When CePtBi [F-43m] is calculated with the relaxation of a second structure type (r²SCAN), the theoretical change of the functional's gap to the PbFCl-type form is -0.13 eV and the change of volume to the PbFCl-type form is -0.30 %.